Simulation summary

Ru (No. 194), defect pair of titanium and off-center chlorine, each replacing one ruthenium atom,, 96-site supercell, 3.50 Å apart, on lattice sites 3.79 Å apart, sharing 2 host neighbours, Cl beside 3 Ru by DFT-r2SCAN → change in the relaxation volume on pairing 0.0 Å³, largest displacement of a host atom 0.08 Å, Bader charge of Ti 1.42 e, shortest Ti-Ru distance 2.65 Å, displacement of Ti off the lattice site 0.02 Å, Bader charge of Cl -0.47 e
copper (Cu) (Fm-3m), interstitial B paired with Ni substituting for Cu, 108-site supercell, 1.84 Å apart, sharing 4 host neighbours, B beside 5 Cu by DFT-r2SCAN → change in the relaxation volume on pairing -0.1 Å³, largest displacement of a host atom 0.16 Å, Bader charge of Ni -0.10 e, shortest Ni-Cu distance 2.45 Å, displacement of Ni off the lattice site 0.15 Å, Bader charge of B -0.19 e
iridium (Ir) (Fm-3m), substitutional Mn-Mn pair on Ir sites, 108-site supercell, 2.73 Å apart, on lattice sites 2.72 Å apart, sharing 4 host neighbours, antiparallel moments by DFT-r2SCAN → change in the relaxation volume on pairing 0.1 Å³, largest displacement of a host atom 0.02 Å, Bader charge of Mn 0.95 e, shortest Mn-Ir distance 2.71 Å, displacement of Mn off the lattice site 0.00 Å
copper dialuminide (CuAl2) (I4/mcm), C_i-F_i defect pair, θ phase structure, 96-site supercell, 3.85 Å apart, sharing 1 host neighbour, C beside 5 Al, F beside 2 Al by DFT-r2SCAN → change in the relaxation volume on pairing -1.7 Å³, largest displacement of a host atom 0.58 Å, shortest C-Al distance 1.96 Å, shortest F-Al distance 1.78 Å